Calculated properties

bare W(110), surface W atom (bonded to 10 W, and to S of the adsorbate; level with the adsorbate-free surface's top heavy atom; one of 3 alike) beside reacted SF4 (split into S (on W) and 4 × F (on W)), coverage 0.88 per nm² / RPBE ΔSCF on r2SCAN+rVV10 geometries (remark: its lab check passed, but had no case like this; other products may be lower) / W 4f7/2 core-level binding energy relative to E_F (calibrated against one experimental peak) 31.28 eV / tungsten 4f7/2 core-electron binding energy shift (ΔCEBE) from the same level in the substrate -0.12 eV
clean (110) surface of tantalum, W atom (in Cl3W; bonded to 3 Cl, and to 4 Ta of the surface) of the adsorbed product of the step WCl4* → WCl3* + Cl* (earlier: WCl5 dissociates at its bond to Cl), adsorbed at a surface density of 0.81 × 10¹⁴ per cm² / PBEsol ΔSCF on r2SCAN+rVV10 geometries (remark: its lab check passed, but had no case like this; its calibration, in a metal, may not carry over; the product may have lower forms; less sure for a transition metal in a compound) / W 4f7/2 core-level binding energy relative to E_F (calibrated against one experimental peak) 30.89 eV